| Formula | Case | Theory | Remark | Result |
|---|---|---|---|---|
| Si(100)-(2×1), with one F on each dimer atom | etch step (*Si)2(*SiF)Si• + HF(g) → (*Si)2(*SiF)SiF + H(g) (the dangling bond taking F from HF), 1.18 nm² cell | rev-vdW-DF2//r2SCAN+rVV10 | not checked against measurements | overall reaction energy, separated reactants to separated products 0.40 eV |
| splitting of a free AsClBr molecule into neutral AsCl and Br fragments | - | CCSD(T)//ωB97X-D3(BJ) | not checked against measurements | bond dissociation energy (BDE) at 0 K 2.51 eV |
| Ru segregated at the Σ5 (310)[001] symmetric tilt grain boundary in fcc Cu | A = 0.81 nm² per solute | r2SCAN meta-GGA | not checked against measurements | ΔE_seg,FS from substitutional bulk Cu, minimum-energy site on either fracture surface, negative if bound -0.07 eV |
| gas-phase dissociative ionization e⁻ + n-C3F7OCH3 → C2F5⁺ + CH3OCF2 + 2 e⁻ | parent molecule: heptafluoropropyl methyl ether | B2GP-PLYP-D3(BJ)//ωB97X-D3(BJ) | this method's mean absolute error is over its lab check's limit | thermochemical onset at 0 K 13.08 eV |
| a-InGaZnO₄ (cooling rate 3 K/ps) | Zn atom (bonded to 4 O; 3.88 Å from the defect) at an O vacancy holding one H (charge +1; as H on metal; the missing O was bonded to 1 Ga and 3 Zn; nearest metals Ga at 1.8 Å, Zn at 1.9 Å, Zn at 2.9 Å, Zn at 3.1 Å and Ga at 3.3 Å) | HSE06 on r2SCAN geometries | such values missed their lab check; a learned potential made the glass; includes a lasting rearrangement of the glass | C_Q (e²qQ/h) of ⁶⁷Zn 19.7 MHz |
| alpha-aluminum oxide | Ru_Al center, total spin moment of 1 μB in the -2 charge state and 2 μB in the -3 charge state, with a metastable structure in the -2 charge state | r2SCAN meta-GGA | one charge is never the lowest (negative U); the carrier changes its orbital on the way; such barriers missed their lab check, and real ones can be far lower | classical electron trapping barrier from configuration-coordinate potential energy curves, defect charge -2 before capture 0.16 eV |
| isolated slab with 6 metal-atom layers built from bulk P42/nmc Hf₀.₅Zr₀.₅O₂ in the (110) orientation | indexed on a 3.6 × 3.6 × 5.2 Å cell, Hf and Zr in alternate planes, at +1.5% biaxial strain, bare, held to its symmetry | one-shot HSE06 on r2SCAN+rVV10 orbitals and geometries | not checked against measurements; keeps its phase only while its symmetry is held | γ_surf (mean of both faces, relative to the equally strained crystal) 1.91 J/m^2; energy difference ΔE relative to the undeformed monoclinic (P21/c) bulk crystal 683.6 meV per cation |
| the reaction Al(C2H5)* → Al* + C2H5* on Al-terminated Al3Ta(110) | - | RPBE//rev-vdW-DF2 | - | activation barrier relative to the adsorbed reactant 0.57 eV |
| amorphous Si2N2O with 1.7 NH2, 3.4 OH and 3.4 NH per nm² | reaction N-H* + SiH3Me → N-SiH2Me* + H2 (SiH3Me = methylsilane), 1.18 nm² cell, gas at 10 Pa | transition-state theory on HSE06-D3(BJ)//r2SCAN+rVV10 | r2SCAN+rVV10 missed its lab check on sticking probabilities; its edge-sharing tetrahedra may be unusually reactive; one patch of a glass that a learned potential made; the slab has a lower form; with estimated vibrations | log10 k_fwd (k_fwd in s⁻¹, adsorbed reactant) at 250 °C -3.2 |
| amorphous SiO₂ surface bearing 4.1 OH groups per nm² | reaction Ru(tmm)(CO)3 → Ru(tmm)(CO)2* + CO (Ru(tmm)(CO)3 = tricarbonyl(trimethylenemethane)ruthenium) at a full inhibitor layer of 2,2,6,6-tetramethyl-3,5-heptanedione (enol) (bound by Hthd + OH* → C11H19O2* + H2O; 1.4 per nm²), 1.45 nm² slab cell, gas phase at 10 Pa | transition-state theory on optB88-vdW//r2SCAN+rVV10 | not checked against measurements; an unconfirmed saddle; one patch of a glass that a learned potential made; the reference layer relaxed to a lower form; the separated products may be too high; the slab has a lower form; with estimated vibrations | log10 of the net rate per site in s⁻¹ at 150 °C, ignoring competing reactions -19.2; log10 of the net rate per site in s⁻¹ at 250 °C, ignoring competing reactions -15.8; log10 of the net rate per site in s⁻¹ at 350 °C, ignoring competing reactions -13.6 |
| surface-bound Cl atom on Si-terminated CoSi₂(111) | - | detailed balance with unit sticking on r2SCAN+rVV10//rev-vdW-DF2 | the same calculation in rev-vdW-DF2 missed its lab check on binding energies | log10(kd/s⁻¹) for desorption at 200 °C -21.1; log10(kd/s⁻¹) for desorption at 300 °C -14.9; log10(kd/s⁻¹) for desorption at 400 °C -10.6 |
| bare cubic TaN(100), distorted | surface Ta atom (bonded to 5 N, and to Cl of the adsorbate; 0.6 Å below the adsorbate-free surface's top heavy atom) beside reacted ClF3 (split into Cl (on Ta) and 3 × F (on Ta)), coverage 0.65 per nm² | RPBE ΔSCF on r2SCAN+rVV10 geometries | its lab check passed, but had no case like this; the thin slab distorts; the surface is metastable, as it has a lower form; the slab is probably too thin, so it may be 0.4 eV off; its calibration, in a metal, may not carry over; other products may be lower | Ta 4f7/2 BE (vs. EF, one-point calibration to experiment) 24.02 eV |
| S vacancy near the interface of amorphous SiO₂ on monolayer MoS₂ | 1.5 Å into the monolayer MoS2 from interface 1, total charge +2, reaction: H in the S vacancy + H on a nearby anion → the vacancy + H2 | HISS | one path at one site in one model; the H2 is bound to the site; not checked against measurements | forward activation energy 0.32 eV; ETS − EFS 0.10 eV; reaction energy 0.22 eV |
| amorphous mixed oxide of indium, gallium and zinc in the atomic proportions 4:1:1 | O atom (bonded to 2 In, 1 Ga and 1 Zn; 2.53 Å from the defect) at an O vacancy holding one H (charge +1; as H on metal; the missing O was bonded to 3 In and 1 Ga; nearest metals In at 2.2 Å, In at 2.2 Å, In at 2.3 Å, Ga at 2.4 Å and In at 3.1 Å) | r2SCAN meta-GGA | such values missed their lab check; a learned potential made the glass | C_Q(¹⁷O) 4.56 MHz; electric-field-gradient (EFG) asymmetry η 0.31 |
| an isolated pair of neutral Ar and Lu atoms | lowest electronic state found, the interaction energy over the bare nuclei's repulsion | scalar-relativistic r2SCAN | not checked against measurements | screening function at r = 2.2 Å 0.000205; screening function at r = 2.4 Å 0.000122; screening function at r = 2.6 Å 7.38e-05; screening function at r = 2.8 Å 4.61e-05; screening function at r = 3 Å 2.93e-05; screening function at r = 3.25 Å 1.62e-05 |
| polar orthorhombic (Pca21) HfO2 with In on 6.25% of the cation sites and compensating vacancies on 1.56% of the O sites | (001) film at -2% biaxial strain, one quasi-random Hf30In2O63 cell | r2SCAN meta-GGA | not checked against measurements | unit-cell edge length a 5.143 angstrom; lattice parameter b 4.939 angstrom; c-axis lattice parameter 5.144 angstrom |